First-principles data

At the r2SCAN meta-GGA level, Mg3Rh2Si [Fd-3m, no. 227] shows an average Mg Bader charge of 1.50 e, an average Rh Bader charge of -2.30 e and an average Si Bader charge of 0.12 e.
According to r2SCAN meta-GGA, Ba2SrCaAg [P4/mmm, no. 123] has an average Ba Bader charge of 0.87 e, an average Sr Bader charge of -0.31 e, an average Ca Bader charge of 0.63 e and an average Ag Bader charge of -2.06 e.
According to r2SCAN+U+rVV10, ordered FeI2.5Br0.5 [P1, no. 1] has an average Fe Bader charge of 1.15 e, an average I Bader charge of -0.36 e and an average Br Bader charge of -0.50 e.
According to r2SCAN meta-GGA, Y2CuZn2 [Immm, no. 71] has an average Y Bader charge of 1.48 e, an average Cu Bader charge of -1.01 e and an average Zn Bader charge of -0.98 e.
At the r2SCAN meta-GGA level, K2Pt(CN)4Cl2 [P21/c, no. 14] shows an average K Bader charge of 0.89 e, an average Pt Bader charge of 1.07 e, an average C Bader charge of 0.90 e, an average N Bader charge of -1.40 e and an average Cl Bader charge of -0.42 e.
According to r2SCAN meta-GGA, KLuS2 [R-3m] has an average K Bader charge of 0.81 e, an average Lu Bader charge of 2.00 e and an average S Bader charge of -1.41 e.
At the r2SCAN+U level, Cs3Ag2PuCl8 [C2/m, no. 12] shows an average Cs Bader charge of 0.89 e, an average Ag Bader charge of 0.58 e, an average Pu Bader charge of 2.02 e and an average Cl Bader charge of -0.73 e.
According to r2SCAN meta-GGA, AgIn5O8 [F-43m, no. 216] has an average Ag Bader charge of 0.63 e, an average In Bader charge of 1.92 e and an average O Bader charge of -1.28 e.
At the r2SCAN+rVV10 level, ordered PbSe0.2S0.8 [I4/mmm, no. 139] shows an average Pb Bader charge of 1.03 e, an average Se Bader charge of -0.93 e and an average S Bader charge of -1.06 e.
At the r2SCAN+rVV10 level, Sr3Ag2I8 [C2/m, no. 12] shows an average Ag Bader charge of 0.34 e, an average Sr Bader charge of 1.54 e and an average I Bader charge of -0.66 e.
At the r2SCAN meta-GGA level, CaAgSn3 [Cm, no. 8] shows an average Ca Bader charge of 1.43 e, an average Ag Bader charge of -0.56 e and an average Sn Bader charge of -0.29 e.
According to r2SCAN meta-GGA, NiRu2Ga3 [P4/mmm] has an average Ni Bader charge of -0.27 e, an average Ru Bader charge of -0.62 e and an average Ga Bader charge of 0.50 e.